{"formula": "initially bare Si(100), with buckled dimers (p(2×2)), after adding 10.2 Cl per nm²", "case": "one impact of a neutral 25 eV Xe atom, incident along the normal, aimed at a point 0.1 Å from the highest Si atom, on a line that passes 1.85 Å from Cl 1.0 Å above the top and 0.10 Å from Si at the top, slab at 0 K, depths below the host's highest atom, negative above it", "xc": "r2SCAN molecular dynamics", "remark": "one trajectory, not a mean", "change in potential energy ΔU at t = 69.9 fs [eV]": 10.90, "change in potential energy ΔU at t = 111.8 fs [eV]": 12.06, "change in potential energy ΔU at t = 195.8 fs [eV]": 16.64, "change in potential energy ΔU at t = 279.8 fs [eV]": 14.27, "change in potential energy ΔU at t = 405.8 fs [eV]": 10.68, "change in potential energy ΔU at t = 489.8 fs [eV]": 11.28}
{"formula": "the aqueous cleavage of the Si-O bond of Si(CH3)(OH)2-OSi(OH)3 (a cluster model of a low-k organosilicate) by OH⁻ with N(CH3)4⁺", "case": "3 further explicit waters, etchant at 1 mol/L, its parts already together, associative path", "xc": "PBE0-D3(BJ)/SMD//B3LYP-D4", "remark": "this method missed its lab check", "largest free energy barrier at 25 °C measured from the reactants or any preceding minimum [kJ mol⁻¹]": 76.9, "log10 of the pseudo-first-order Eyring rate constant per bond in s⁻¹ at 25 °C and 1 mol/L preassociated etchant": -0.7}
{"formula": "YAG garnet", "case": "Na at the Y position", "xc": "DD-RSH-CAM", "distance between Na and its nearest neighbor O in the +1 charge state [Å]": 2.32, "Na dopant offset from the lattice site at q = +1 [Å]": 0.18}
{"formula": "In-Ga-Zn oxide (amorphous, 1:4:1 metal atomic ratio)", "case": "Ga atom (bonded to 4 O; 3.04 Å from the defect) at interstitial H (charge +1; as a hydroxyl; nearest metals Ga at 2.3 Å, In at 2.8 Å, Ga at 3.0 Å, Zn at 3.1 Å and Ga at 3.2 Å)", "xc": "r²SCAN", "remark": "such values missed their lab check; a learned potential made the glass; includes a lasting rearrangement of the glass", "⁷¹Ga quadrupolar coupling constant C_Q [MHz]": 13.1, "quadrupole asymmetry parameter η": 0.15}
{"formula": "single interstitial Mg atom in a-Na2Si2O5", "case": "E_F = (E_VBM + E_CBM)/2", "xc": "HSE06 on r2SCAN geometries", "remark": "not checked against measurements; a learned potential made the glass", "most stable charge state [e]": 2}
{"formula": "SiH3SiH2 adsorbed on Ru/Si-terminated CsCl-type RuSi(110) precovered with 16.5 Ru per nm²", "case": "cell cross-section 0.97 nm^2", "xc": "r2SCAN+rVV10//rev-vdW-DF2", "remark": "the same calculation in rev-vdW-DF2 missed its lab check on clean surfaces; may include the slab's own magnetism; the program warned about an electronic state; an adsorbed state may be short-lived", "ΔE_f [SiH4(g)/H2(g) reference] [eV]": -2.67}
{"formula": "amorphous gallium zinc oxide with an atomic Ga:Zn ratio of 1:2", "case": "Zn atom (bonded to 4 O; 2.89 Å from the defect) at interstitial H (charge +1; as a hydroxyl; nearest metals Zn at 2.5 Å, Ga at 2.5 Å, Zn at 2.6 Å, Zn at 2.9 Å and Zn at 3.1 Å)", "xc": "LAK on r2SCAN geometries", "remark": "such values missed their lab check; a learned potential made the glass; the sign means little, as η is near 1", "electric quadrupole interaction constant C_Q(⁶⁷Zn) [MHz]": -22.7}
{"formula": "bimolecular gas-phase exchange WOF4 + BCl3 → WOClF3 + BCl2F", "xc": "r2SCAN-D4//ωB97X-D3(BJ)", "remark": "not checked against measurements", "298 K enthalpy of the transition structure for elementary step 1 of 2 on the singlet PES relative to infinitely separated reactants [kJ mol⁻¹]": 2.7}
{"formula": "MgZnO2 (Pmc21) with 6.25% of the Zn sites occupied by Ce (1.3×10²¹ cm⁻³)", "case": "neutral dopants arranged periodically in an ordered alloy, fixed undoped r2SCAN cell, without spin-orbit interaction", "xc": "TASK on r2SCAN geometries", "remark": "the same calculation in HSE06 missed its lab check", "calculated ΔE_g (undoped host, same electron density, jellium background) [eV]": -0.095, "optical gap widening in a charged cell of the undoped host with as many extra electrons and a uniform positive background [eV]": 0.948, "electron optical mass in the jellium-doped pure host at equal carrier density [m_e]": 0.512, "bare free-carrier plasmon energy of the impurity-free host with the same number of added electrons in jellium [eV]": 1.89}
{"formula": "thermal atomic layer deposition of ruthenium on Ru(10-11) with (ethylbenzene)(1,3-butadiene)ruthenium (EBBDRu) as the precursor and H2O as the co-reactant", "case": "doses: 10 Pa for 2 s then 100 Pa for 10 s, with 5 s purges, PhEt: ethylbenzene", "xc": "a mean-field microkinetic model on r2SCAN+rVV10//rev-vdW-DF2 (worse than guessing on published processes)", "remark": "this model missed its lab check; the precursor already loosens a ligand as it lands; the model has no sink for the precursor's carbon, so any that stays limits growth; self-limited growth", "net Ru gain per ALD cycle at a substrate temperature of 400 °C [atoms/nm²]": 2.9}
{"formula": "c-boron nitride", "case": "Be at the B position complexed with Be at the B position, charge -1, spin 1/2, about C2v symmetry, nucleus: N with 4 B at 1.56 to 1.58 Å, 5.11 Å from the atom with the most spin, mean of 2 alike", "xc": "r2SCAN on HSE06 geometries", "quadrupolar coupling constant C_Q for nitrogen-14 [MHz]": 0.08, "∫(ρ↑ − ρ↓) dV over the atom's Voronoi cell [electrons]": 0.020}
{"formula": "zinc-blende SiGe", "sg": "F-43m", "case": "W interstitial, alloy with ordered site occupancies, in the most stable geometry found along its diffusion pathway", "xc": "HSE06", "remark": "not checked against measurements", "triply degenerate eigenvalue of the elastic dipole tensor (q = 0, > 0 for dilatation of the crystal) [eV]": 2.3}
{"formula": "In-Ga-Zn oxide (amorphous, 3:1:1 metal atomic ratio)", "case": "O atom (bonded to 2 In, 1 Ga and 1 Zn; to 2 In and 1 Zn without the defect; 2.47 Å from the defect) at an O vacancy with one H 2.8 Å away (charge -1; as H on metal; the missing O was bonded to 3 In; the metals nearest to the vacant site are In at 1.6 Å, In at 1.8 Å, In at 2.3 Å, In at 3.2 Å and Ga at 3.6 Å)", "xc": "HSE06 on r2SCAN geometries", "remark": "such values missed their lab check; a learned potential made the glass; it may ionize in a larger cell; metals trap two of the electrons, and in HSE06 such forms are almost never as stable as charge +1", "NQCC C_Q for ¹⁷O [MHz]": -2.85}
{"formula": "In-Ga-Zn oxide (amorphous, 1:2:1 metal atomic ratio)", "case": "O atom (bonded to 1 In and 2 Zn; to 1 In, 1 Ga and 2 Zn without the defect; 2.49 Å from the defect) at an O vacancy with two H 2.2 and 4.7 Å away (charge +2; as one H on metal and a hydroxyl; the missing O was bonded to 2 In, 1 Ga and 1 Zn; the metals nearest to the vacant site are Zn at 2.0 Å, Ga at 2.1 Å, In at 2.5 Å, In at 2.9 Å and Ga at 3.2 Å)", "xc": "r²SCAN", "remark": "not checked against measurements; a learned potential made the glass; without the cell's charged background, about 0.2 eV higher per unit of positive charge; with the core hole its sign may differ", "initial-state oxygen 1s core-electron binding energy minus its mean value in the film without defects [eV]": -0.01, "initial-state chemical shift of the O 1s XPS binding energy from the same atom's defect-free value [eV]": 0.04}
{"formula": "a-InGaZnO4 (cooling rate 3 K/ps)", "case": "O atom (bonded to 1 In, 1 Ga and 2 Zn; 2.79 Å from the defect) at an O vacancy holding one H (charge -1; as H on metal; the missing O was bonded to 1 In, 1 Ga and 1 Zn; nearest metals Zn at 1.7 Å, In at 2.0 Å, Ga at 2.6 Å, Ga at 3.4 Å and Ga at 3.6 Å)", "xc": "HSE06 on r2SCAN geometries", "remark": "such values missed their lab check; a learned potential made the glass; metals trap two of the electrons, and in HSE06 such forms are almost never as stable as charge +1", "NQCC C_Q for ¹⁷O [MHz]": 1.65}
{"formula": "wurtzite AlN", "sg": "P63mc", "case": "Mo on Al's site, charge 0, spin 1/2, about Cs symmetry, nucleus: Al with 4 N at 1.87 to 1.89 Å, 3.19 Å from the atom with the most spin, mean of 2 alike", "xc": "r2SCAN on HSE06 geometries", "remark": "the ground state is unsure", "e²qQ/h of ²⁷Al [MHz]": -1.84, "∫(ρ↑ − ρ↓) dV over the atom's Voronoi cell [electrons]": 0.005}
{"formula": "Si impurity in a Σ7 [-111](321) symmetric tilt boundary of BCC W", "case": "substitutional (W replaced), solute loading 1.06 atoms per nm²", "xc": "PBEsol + Landauer transport", "remark": "the same calculation in r2SCAN missed its lab check on pure metals' clean boundaries; may not be converged", "added area-specific resistance vs. the undoped boundary [fΩ m²]": 0.16, "RA product [fΩ m²]": 1.26, "average probability of electron reflection [%]": 53.5, "Landauer G/A [×10¹⁵ S/m²]": 0.4248}
{"formula": "bare Ir(111)", "case": "ordered monolayer of the alcohol C18H38O (R-OH → RO* + ½ H2, R = octadecyl), 3.93 molecules per nm², 1 per cell", "xc": "r2SCAN+rVV10 on rev-vdW-DF2 geometries", "remark": "not checked against measurements", "surface work function prior to functionalisation [eV]": 5.63}
{"formula": "Al2SbAs", "sg": "P-4m2", "case": "Mo at the Al position, atomically ordered alloy", "xc": "r2SCAN+rVV10", "Bader charge of the Mo atom in charge state +1 [e]": 0.78, "Bader charge of the Mo atom in charge state 0 [e]": 0.73}
{"formula": "SiH2I2(ads) → SiHI2(ads) + H(ads) on Si-terminated PtSi(011), axes b < a < c, at an Pt precoverage of 17.7 nm⁻²", "case": "cell cross-section 1.58 nm^2", "xc": "harmonic transition-state theory on rev-vdW-DF2", "remark": "this method missed its lab check on clean surfaces' barriers; a pose with a barely broken bond is lower; an adsorbed state may be short-lived; the saddle is mainly another motion than the bond's breaking", "log10 of the reverse rate coefficient in s⁻¹ per surface site at 300 °C, for unit coverages of the reacting species": 2.3}
{"formula": "the transition state for diffusion of P into the Al/Sc-terminated Al3Sc(111) surface", "case": "1.1 P atoms/nm², between its most stable site on the surface and that up to 2.15 Å deep", "xc": "rev-vdW-DF2", "remark": "the saddle leads to a state with a displaced host atom", "maximum atomic displacement d_max in the host [Å]": 0.92, "elastic strain energy stored in the host lattice [eV]": 1.71}
{"formula": "amorphous SiO2 with 4.1 OH per nm²", "case": "band of the C-C stretch of CH bonded to two C and Ru (the higher in wavenumber of 2 such; 2 modes per cell) at the reacting site before the step O-H* + O-Ru(C5H5)* → (O)2Ru* + CpH (earlier: RuCp2 binds at O-H and loses Cp as CpH), 1.5 nm² cell", "xc": "r2SCAN+rVV10", "remark": "not checked against measurements; one small patch, and a learned potential made the glass", "surface-normal component of the infrared intensity per cell [km/mol]": 0.2}
{"formula": "amorphous GeSe2 network", "case": "reaction Se-Se + H2S → Se-SH + H-Se of one molecule with one Se-Se bond, at one 2.36 Å bond picked as typical, with the attacked Se bonded to 1 Ge and 1 Se, and the leaving Se to 1 Se and 1 Ge at an angle of 101° to the bond", "xc": "r2SCAN+rVV10", "remark": "not checked against measurements; a learned potential made the glass", "pre-reactive complex energy relative to the separated reactants (free molecule and empty glass) [eV]": -0.33}
{"formula": "O vacancy near the amorphous-Al2O3/bixbyite-In2O3(001) interface", "case": "layer: amorphous Al2O3, distance from interface 2: 4.1 Å, bonded atoms: 3 Al", "xc": "TASK", "remark": "one site in one model; a nearby site is lower; a lower state of another sort isn't counted; not converged with the cell's size; a lower structure may be missing; the same calculation in HSE06 missed its lab check", "effective Hubbard correlation energy U of the defect at charge +1 [eV]": -1.11}
{"formula": "SiHCH3* → CH3* + SiH* on Si-terminated Mo5Si3(110)", "xc": "harmonic transition-state theory on r2SCAN+rVV10//rev-vdW-DF2", "remark": "the same calculation in rev-vdW-DF2 missed its lab check on barriers", "log10 of the forward rate constant in s⁻¹ at 200 °C": -4.1, "log10 of the forward rate constant in s⁻¹ at 300 °C": -1.2, "log10 of the forward rate constant in s⁻¹ at 400 °C": 0.8, "log10 of the reverse rate coefficient in s⁻¹ per surface site at 300 °C, for unit coverages of the reacting species": 1.3}
{"formula": "hydroxylated anatase TiO2(001) surface (4.7 terminal OH/nm²)", "case": "surface Ti atom (bonded to 6 O; 1.6 Å below the adsorbate-free surface's top heavy atom) beside reacted MeSO3H (split into CH3O3S (on Ti) and H (on O)), adsorbed at an areal density of 0.78/nm²", "xc": "r2SCAN on r2SCAN+rVV10 geometries", "remark": "the real surface's full reconstruction is left out; other products may be lower", "ground-state QTAIM charge of Ti [e]": 2.29, "final-state Bader charge of Ti, including the core-hole charge [e]": 2.10}
{"formula": "an O vacancy near the interface of SiO2 on the polar faces of Al0.25Ga0.75N", "case": "3.0 Å into the amorphous SiO2 from interface 1, the metal face, (0001), of Al0.25Ga0.75N against SiO2, total charge 0, reaction: Si-Si + H2O → Si-OH + H-Si", "xc": "HISS", "remark": "one path at one site in one model; the molecule starts bonded to another atom; may include a change elsewhere in the stack; not checked against measurements", "energy of the initial state with respect to the neutral site plus free H2O [eV]": -1.42}
{"formula": "the reaction HI* → H* + I* on Si/Ti-terminated Ti5Si3(0001)", "xc": "optB88-vdW//rev-vdW-DF2", "remark": "not checked against measurements; the program warned about an electronic state", "reaction energy relative to isolated adsorbed species, without coadsorbate interactions [eV]": -3.45}
{"formula": "clean GaAs(001)(2×4)-β2", "case": "reaction H2O(g) → OH* + H* (dissociative adsorption; OH goes to the Ga atom and H to the As atom) at a threefold atom at the trench's edge and the dimer atom that it bears (bare Ga and bare As), periodic surface cell, 2.55 nm²", "xc": "transition-state theory on RPBE//r2SCAN+rVV10", "remark": "r2SCAN+rVV10 missed its lab check on barriers", "log rate (base 10, s⁻¹ per free site) with the gas at 1 Torr as the initial state, at 400 °C": -3.7, "log rate (base 10, s⁻¹ per free site) with the gas at 1 Torr as the initial state, at 550 °C": -2.5, "log rate (base 10, s⁻¹ per free site) with the gas at 1 Torr as the initial state, at 700 °C": -1.7, "log₁₀ of the first-order rate constant for reaction from the adsorbed state, in s⁻¹, at 400 °C": 5.0}
{"formula": "monoclinic zirconia", "sg": "P2_1/c", "case": "Pt at the Zr position, charge -1, spin 1/2, about C1 symmetry, nucleus: O with 1 Pt at 2.12 Å and 3 Zr at 2.16 to 2.31 Å, 2.12 Å from the atom with the most spin", "xc": "HSE06", "remark": "this charge is never the stable one", "p-projected spin magnetization within the atom's PAW sphere [electrons]": 0.008}
{"formula": "quartz-type germanium dioxide", "case": "Hf at the Ge position complexed with P at the Ge position, charge +1, C1 symmetry, local vibrational mode: the 5th highest of 9, in a phonon gap", "xc": "r²SCAN", "remark": "its lab check passed, but had no case like this", "wave number within the harmonic approximation [cm⁻¹]": 671}
{"formula": "bare Pt(111) facet", "case": "reaction N2H4 → NH2* + NH2* (dissociative adsorption), periodic surface cell, 1.07 nm²", "xc": "transition-state theory on r2SCAN+rVV10", "remark": "this method missed its lab check on barriers; a structure isn't fully relaxed; its electronic state is in doubt", "log₁₀ of the first-order rate constant for reaction from the adsorbed state, in s⁻¹, at 100 °C": 4.4, "log₁₀ of the first-order rate constant for reaction from the adsorbed state, in s⁻¹, at 200 °C": 6.1, "log₁₀ of the first-order rate constant for reaction from the adsorbed state, in s⁻¹, at 300 °C": 7.2, "log₁₀ of the first-order rate constant for reaction from the adsorbed state, in s⁻¹, at 400 °C": 8.1}